First-principles data

crystal & space group & system & functional & remark & result \\
\hline
rhombohedral Mn$_{3}$Ru$_{3}$V$_{2}$ & R3m, no. 160 & - & r2SCAN meta-GGA & doubtful & near-Fermi-level density of states (DOS, window half-width ≈ 0.4 eV) 0.679 states/eV per atom; spin polarization near E$_{F}$ 27.68 %; maximum site-projected spin moment 3.785 μ_B \\
tetragonal NbRu$_{2}$Zr & P4/mmm, no. 123 & - & r2SCAN meta-GGA & - & near-Fermi-level density of states (DOS, window half-width ≈ 0.4 eV) 0.931 states/eV per atom \\
Ag2Cu2Al & P3m1 & - & HSE06 hybrid DFT & - & near-Fermi-level density of states (DOS, window half-width ≈ 0.4 eV) 0.219 states/eV per atom \\
RuAu2O5 & I4mm & - & vdW-DF-cx & - & near-Fermi-level density of states (DOS, window half-width ≈ 0.4 eV) 0.316 states/eV per atom \\
tetragonal CuPt$_{2}$Zn & P4/mmm, no. 123 & Ga at the Zn position, 1 in 8 & HSE06 hybrid DFT & doubtful: the average over energy may be far from the value at the Fermi level itself, and can even change the other way & near-Fermi-level density of states (DOS, window half-width ≈ 0.4 eV) 0.272 states/eV per atom \\
cubic CoFe$_{3}$Sn$_{4}$ & Im$\bar{3}$m, no. 229 & - & r2SCAN meta-GGA & not the ground state & near-Fermi-level density of states (DOS, window half-width ≈ 0.4 eV) 0.907 states/eV per atom; spin polarization near E$_{F}$ -61.55 %; maximum site-projected spin moment 1.830 μ_B \\
RuRhNiAl3 & P4mm & Ga substituting for Al (next to 6 Al, 4 Ni and 4 Ru), 1 in 12 & r2SCAN meta-GGA & - & near-Fermi-level density of states (DOS, window half-width ≈ 0.4 eV) 0.298 states/eV per atom \\
IrCu2Al3 & P4/mmm & - & HSE06 hybrid DFT & - & near-Fermi-level density of states (DOS, window half-width ≈ 0.4 eV) 0.259 states/eV per atom \\
Al2In2BN2As3 & Pm & - & r2SCAN meta-GGA & - & near-Fermi-level density of states (DOS, window half-width ≈ 0.4 eV) 0.130 states/eV per atom \\
cubic Ir$_{7}$Pt & Fm$\bar{3}$m, no. 225 & neutral Pt antisite on the Ir site (next to 10 Ir and 2 Pt), 32-atom cell & HSEsol & - & near-Fermi-level density of states (DOS, window half-width ≈ 0.4 eV) 0.844 states/eV per atom \\
monoclinic ordered MnP$_{0.25}$As$_{0.75}$ & Pm, no. 6 & Ti at the Mn position (site 2 of 4), 1 in 16 & r2SCAN meta-GGA & - & near-Fermi-level density of states (DOS, window half-width ≈ 0.4 eV) 0.446 states/eV per atom; spin polarization near E$_{F}$ 10.70 %; total magnetization of the cell 53.82 μ_B; maximum site-projected spin moment 3.801 μ_B \\
Rh3Te8 & R-3 & Br substituting for Te (4-fold site), 1 in 24 & DFT (PBEsol) & - & near-Fermi-level density of states (DOS, window half-width ≈ 0.4 eV) 0.361 states/eV per atom \\
tetragonal AgCu$_{6}$Pt & P4/mmm, no. 123 & Au at the Ag position, 1 in 4 & HSE06 hybrid DFT & - & near-Fermi-level density of states (DOS, window half-width ≈ 0.4 eV) 0.182 states/eV per atom \\
corundum-type Ti2O3 & R-3c & Hf substituting for Ti, 1 in 16 & HISS & - & near-Fermi-level density of states (DOS, window half-width ≈ 0.4 eV) 0.060 states/eV per atom \\
ScRhPt2 & C2/m & - & SOGGA11 & - & near-Fermi-level density of states (DOS, window half-width ≈ 0.4 eV) 0.836 states/eV per atom \\
trigonal Ru$_{3}$Sc$_{2}$Sn & P$\bar{3}$m1, no. 164 & Ag at the Ru position (next to 6 Sc and 2 Sn), 1 in 18 & HSE06 hybrid DFT & - & near-Fermi-level density of states (DOS, window half-width ≈ 0.4 eV) 0.375 states/eV per atom \\